- Pt7Ag (Fm-3m): HISS electronic density of states near the Fermi level (within about 0.4 eV) 0.827 states/eV per atom
- Mo3GeSi5 (Imm2): MACE-MPA-0 (machine-learned potential) heat of formation -0.4 eV per atom
- Hg2Zn7CdS4Se6 (Cm): PET-OMAD-S (machine-learned potential) volume 23 Å³/atom
- GeSi5 (P21/m): PET-OMat-S (machine-learned potential) volume 21 Å³/atom
- Ba2Zn3HgAl2Ge2 (C2): PBEsol heat of formation -0.4 eV per atom
- SnGeS2Se2 (P21/m), indium incorporated on the tin sublattice, on 1 of 4 sublattice sites: HSE06 (remark: doubtful) theoretical width of the largest electronic gap close to EF 0.409 eV, net spin magnetization integrated over the cell 1 Bohr magnetons
- La2H5 (I41/amd), neutral interstitial oxygen, simulation box of 28 atoms: r²SCAN (remark: doubtful: the average over energy may be far from the value at the Fermi level itself, and can even change the other way) electronic density of states near the Fermi level (within about 0.4 eV) 0.133 states/eV per atom
- Sn2CdSeTe2 (C2): HSE03 theoretical electronic band gap 0.0 eV
- MnP-type PdSi (Pnma), (110) surface, 8.7 Å film: OFR2 electronic density of states near the Fermi level (within about 0.2 eV) 0.305 states/eV per atom
- Hf2TaNbGe2(001) surface (Immm), 22.0 Å thin film: r2SCAN+SOC work function φ 3.2 eV
- Cs4Ga2H8ClF (I4/mmm): HSE06 heat of formation -0.5 eV per atom
- HfZrTa2Te8 (P-3m1), sulfur incorporated on the tellurium sublattice (site 1 of 4), on 1 of 24 sublattice sites: SG4 electronic density of states near the Fermi level (within about 0.4 eV) 0.502 states/eV per atom
- InAl3As3Sb (C2), neutral missing arsenic atom (next to 2 Al and 2 In), simulation box of 48 atoms: HSE06 (remark: doubtful) theoretical width of the largest electronic gap close to EF 0.513 eV
- BaMoWO6 (P312): HSEsol largest local spin magnetic moment μ_spin 1.608 Bohr magnetons
- Pb2SnS2Te(11-20) surface (P-3m1), 6.4 Å thin film: LAK work function φ 4.0 eV
- BaGd2PdO5 (P4/mbm): DD-RSH-CAM theoretical width of the largest electronic gap close to EF 5.175 eV, theoretical gap between the highest occupied and lowest unoccupied levels 5.175 eV, largest local spin magnetic moment μ_spin 6.977 Bohr magnetons
- Ta2Mn3Ge (R-3m), neutral missing germanium atom, simulation box of 24 atoms: HSE06 electronic density of states near the Fermi level (within about 0.4 eV) 0.536 states/eV per atom, spin polarization near EF -16.56 %, net spin magnetization integrated over the cell 26.47 Bohr magnetons, largest local spin magnetic moment μ_spin 3.254 Bohr magnetons
- La3ScO6 (Amm2), neutral missing lanthanum atom (site 2 of 2), simulation box of 30 atoms: PBEsol (remark: doubtful) net spin magnetization integrated over the cell 3 Bohr magnetons
- Co2PdCu3Sn2 (Fmmm): r²SCAN (remark: doubtful) volume 14 Å³/atom
- Ni2MnGa (I4/mmm): WC electronic density of states near the Fermi level (within about 0.2 eV) 0.437 states/eV per atom, average Fermi velocity 4.631 10⁵ m/s, spin polarization near EF 8.33 %, largest local spin magnetic moment μ_spin 3.319 Bohr magnetons [experiment: Ni2MnGa (Fm-3m): ordered moment 2.27 μB (for Mn, 230 K, Mn on Mn site)]
- AmO2 (Fm-3m), phosphorus incorporated on the oxygen sublattice, on 1 of 16 sublattice sites: PBEsol lattice parameter a 5.397 Å, doped-site bond distance d_avg, averaged over the 4 nearest neighbours 2.460 Å, per-atom volume change ΔV/V0 3.984 %
- Ti2V2GeSi (P4mm), niobium incorporated on the vanadium sublattice, on 1 of 8 sublattice sites: SG4 (remark: doubtful: it includes the strain energy of another functional's geometry) ΔE_sub 0.3 eV
- Ag3AsSe4 (Pmn21): PET-OMat-S (machine-learned potential) lowest zone-centre optic mode frequency (negative when imaginary) 19.64 cm-1
- Al3As2Sb (Pm), neutral missing arsenic atom (site 1 of 4), simulation box of 48 atoms: LDA (remark: doubtful) net spin magnetization integrated over the cell 0.498 Bohr magnetons, largest local spin magnetic moment μ_spin 0.114 Bohr magnetons
- YAlN2 (Pna21): PBEsol orientationally averaged effective hole mass (harmonic average) 1.043 m₀, polycrystalline shear modulus in the Voigt-Reuss-Hill approximation 52.41 GPa, polycrystalline Young's modulus (Hill) 141.0 GPa, Poisson's ratio (Voigt–Reuss–Hill average) 0.345, vL (polycrystal) 7.095 km/s
- IrRh2Co5 (C2221): PET-OMat-S (machine-learned potential) heat of formation 0.1 eV per atom
- SnGe3S2Se2 (R3m), neutral tin-on-germanium antisite defect (site 2 of 3), vs. pure elements, 32 atoms/cell: LDA (remark: doubtful: it includes the strain energy of another functional's geometry) defect formation energy -0.2 eV
- Al3GaP2As2 (P-1): PET-OMAD-S (machine-learned potential) heat of formation -0.2 eV per atom
- VNbMo2O10 (P4mm), neutral Nb interstitial, 28-atom cell: PBEsol electronic density of states near the Fermi level (within about 0.4 eV) 0.287 states/eV per atom, spin polarization near EF 15.27 %, net spin magnetization integrated over the cell 0.797 Bohr magnetons, largest local spin magnetic moment μ_spin 0.450 Bohr magnetons
- ordered Hf0.5Zr0.5Si2 (P-1): r²SCAN heat of formation -0.6 eV per atom
- BaBi2F12 (P-1): rVV10 bulk modulus K 26 GPa
- WAlC2 (P3m1), neutral aluminum-on-carbon antisite defect (next to 1 Al and 3 W), simulation box of 36 atoms: r²SCAN average outward relaxation of the first-neighbor shell around the defect 0.218 Å, maximum host-atom displacement 1.365 Å